First-principles data

[PBE] Co2Ni2Cu4Al7 [P3m1], -2.4% biaxial strain parallel to (0001): net magnetization = 0.22 Bohr magnetons per atom
[PBE+U] Ca2ScFe3O8 [P4/mmm]: net magnetization = 0.00 Bohr magnetons per atom
[PBEsol] VAlO3 [R-3]: net magnetization = 0.40 Bohr magnetons per atom
[rSCAN] PdNi [R-3m]: net magnetization = 0.56 Bohr magnetons per atom
[LDA] VSe2, sheet (remark: doubtful): net magnetization = 0.09 Bohr magnetons per atom
[PBEsol] Fe2CoNi [I-4m2], uniaxial strain ∥ [110]: +2.4%, transverse dimensions constant: net magnetization = 1.83 Bohr magnetons per atom
[PBE+U] Rb4MnCo3F12 [Cmmm]: net magnetization = 0.10 Bohr magnetons per atom
[PBE] CoAgCu [P3m1], -1.5% biaxial strain in the (0001) plane: net magnetization = 0.00 Bohr magnetons per atom